HSE06 on r2SCAN geometries predicts that a Ga atom (bonded to 5 O; 3.25 Å from the defect) at interstitial H (charge -1; as a hydroxyl; nearest metals Zn at 2.3 Å, Zn at 2.5 Å, Zn at 2.6 Å, In at 2.7 Å and Ga at 3.3 Å) in amorphous-phase InGaZnO<sub>4</sub> (remark: such values missed their lab check; a learned potential made the glass; it may ionize in a larger cell; metals trap two of the electrons, and in HSE06 such forms are almost never as stable as charge +1) has a quadrupole coupling C_Q of ⁷¹Ga of 11.7 MHz.